Q: What does r2SCAN+rVV10 give for a Cl atom (bonded to Al of the surface) of the adsorbed product of the step BCl3 → BCl2* + Cl* on clean Al(111) surface (surface concentration Γ = 0.91 nm⁻²) (remark: the product may have lower forms)?
A: The bond length Cl-Al (to the surface) is 2.19 Å and the height above the adsorbate-free surface's top heavy atom is 2.5 Å.